First-principles data

PbZn3Se3Te [P3m1] by HISS → calculated band-gap energy 1.41 eV